DFT results

1. gaseous C7F8, name: octafluorotoluene: binary-encounter-Bethe (BEB) theory on Hartree-Fock orbitals with an ωB97M-V threshold (remark: not checked against measurements) total cross section for ionization by electron impact at 12 eV 0.274 Å², total cross section for ionization by electron impact at 15 eV 0.840 Å², total cross section for ionization by electron impact at 20 eV 2.12 Å², total cross section for ionization by electron impact at 30 eV 6.66 Å², total cross section for ionization by electron impact at 50 eV 12.5 Å², total cross section for ionization by electron impact at 70 eV 15.2 Å²
2. gaseous PdO2, name: palladium dioxide: binary-encounter-Bethe (BEB) theory on Hartree-Fock orbitals with an ωB97M-V threshold (remark: not checked against measurements; its ionization threshold is unsure; Hartree-Fock's electronic state may differ from DFT's; a ground state's spin is unsure; spin-contaminated) total cross section for ionization by electron impact at 12 eV 0.0844 Å², total cross section for ionization by electron impact at 15 eV 0.450 Å², total cross section for ionization by electron impact at 20 eV 1.66 Å², total cross section for ionization by electron impact at 30 eV 3.77 Å², total cross section for ionization by electron impact at 50 eV 5.86 Å², total cross section for ionization by electron impact at 70 eV 6.61 Å²
3. gaseous MePO3H2, name: methylphosphonic acid: binary-encounter-Bethe (BEB) theory on Hartree-Fock orbitals with an ωB97M-V threshold (remark: not checked against measurements) total cross section for ionization by electron impact at 12 eV 0.0751 Å², total cross section for ionization by electron impact at 15 eV 0.470 Å², total cross section for ionization by electron impact at 20 eV 2.11 Å², total cross section for ionization by electron impact at 30 eV 5.30 Å², total cross section for ionization by electron impact at 50 eV 8.47 Å², total cross section for ionization by electron impact at 70 eV 9.54 Å²
4. gaseous XeF, name: xenon monofluoride: binary-encounter-Bethe (BEB) theory on Hartree-Fock orbitals with an ωB97M-V threshold (remark: not checked against measurements; its ionization threshold is unsure) total cross section for ionization by electron impact at 12 eV 0.0104 Å², total cross section for ionization by electron impact at 15 eV 0.784 Å², total cross section for ionization by electron impact at 20 eV 2.15 Å², total cross section for ionization by electron impact at 30 eV 3.98 Å², total cross section for ionization by electron impact at 50 eV 5.42 Å², total cross section for ionization by electron impact at 70 eV 5.69 Å²
5. gaseous ICN, name: cyanogen iodide: binary-encounter-Bethe (BEB) theory on Hartree-Fock orbitals with an ωB97M-V threshold (remark: not checked against measurements) total cross section for ionization by electron impact at 12 eV 0.349 Å², total cross section for ionization by electron impact at 15 eV 1.26 Å², total cross section for ionization by electron impact at 20 eV 3.08 Å², total cross section for ionization by electron impact at 30 eV 5.46 Å², total cross section for ionization by electron impact at 50 eV 7.26 Å², total cross section for ionization by electron impact at 70 eV 7.55 Å²
6. gaseous GeCl(OH)3, name: chlorotrihydroxygermane: binary-encounter-Bethe (BEB) theory on Hartree-Fock orbitals with an ωB97M-V threshold (remark: not checked against measurements) total cross section for ionization by electron impact at 12 eV 0.0132 Å², total cross section for ionization by electron impact at 15 eV 0.681 Å², total cross section for ionization by electron impact at 20 eV 2.72 Å², total cross section for ionization by electron impact at 30 eV 6.15 Å², total cross section for ionization by electron impact at 50 eV 9.36 Å², total cross section for ionization by electron impact at 70 eV 10.4 Å²
7. gaseous C2H, name: ethynyl radical: binary-encounter-Bethe (BEB) theory on Hartree-Fock orbitals with an ωB97M-V threshold (remark: not checked against measurements) total cross section for ionization by electron impact at 12 eV 0.0440 Å², total cross section for ionization by electron impact at 15 eV 0.568 Å², total cross section for ionization by electron impact at 20 eV 1.40 Å², total cross section for ionization by electron impact at 30 eV 2.65 Å², total cross section for ionization by electron impact at 50 eV 3.69 Å², total cross section for ionization by electron impact at 70 eV 3.91 Å²
8. gaseous RhFCl, name: chlorofluororhodium: binary-encounter-Bethe (BEB) theory on Hartree-Fock orbitals with an ωB97M-V threshold (remark: not checked against measurements; Hartree-Fock's electronic state may differ from DFT's) total cross section for ionization by electron impact at 12 eV 0.256 Å², total cross section for ionization by electron impact at 15 eV 1.06 Å², total cross section for ionization by electron impact at 20 eV 2.80 Å², total cross section for ionization by electron impact at 30 eV 5.45 Å², total cross section for ionization by electron impact at 50 eV 7.79 Å², total cross section for ionization by electron impact at 70 eV 8.46 Å²
9. gaseous CHF2OCH3, name: difluoromethyl methyl ether: binary-encounter-Bethe (BEB) theory on Hartree-Fock orbitals with an ωB97M-V threshold (remark: not checked against measurements) total cross section for ionization by electron impact at 12 eV 0.0170 Å², total cross section for ionization by electron impact at 15 eV 0.235 Å², total cross section for ionization by electron impact at 20 eV 1.15 Å², total cross section for ionization by electron impact at 30 eV 3.50 Å², total cross section for ionization by electron impact at 50 eV 6.16 Å², total cross section for ionization by electron impact at 70 eV 7.22 Å²
10. gaseous SO(OH)2, name: sulfurous acid: binary-encounter-Bethe (BEB) theory on Hartree-Fock orbitals with an ωB97M-V threshold (remark: not checked against measurements) total cross section for ionization by electron impact at 12 eV 0.0720 Å², total cross section for ionization by electron impact at 15 eV 0.379 Å², total cross section for ionization by electron impact at 20 eV 1.44 Å², total cross section for ionization by electron impact at 30 eV 3.70 Å², total cross section for ionization by electron impact at 50 eV 6.03 Å², total cross section for ionization by electron impact at 70 eV 6.90 Å²
11. gaseous Cu(OH)2, name: dihydroxocopper: binary-encounter-Bethe (BEB) theory on Hartree-Fock orbitals with an ωB97M-V threshold (remark: not checked against measurements; its ionization threshold is unsure; Hartree-Fock's electronic state may differ from DFT's) total cross section for ionization by electron impact at 12 eV 0.0952 Å², total cross section for ionization by electron impact at 15 eV 0.561 Å², total cross section for ionization by electron impact at 20 eV 1.66 Å², total cross section for ionization by electron impact at 30 eV 3.56 Å², total cross section for ionization by electron impact at 50 eV 5.47 Å², total cross section for ionization by electron impact at 70 eV 6.20 Å²
12. gaseous GaF3(py), name: trifluoro(pyridine)gallium: binary-encounter-Bethe (BEB) theory on Hartree-Fock orbitals with an ωB97M-V threshold (remark: not checked against measurements) total cross section for ionization by electron impact at 12 eV 0.105 Å², total cross section for ionization by electron impact at 15 eV 0.695 Å², total cross section for ionization by electron impact at 20 eV 2.95 Å², total cross section for ionization by electron impact at 30 eV 7.74 Å², total cross section for ionization by electron impact at 50 eV 12.9 Å², total cross section for ionization by electron impact at 70 eV 14.8 Å²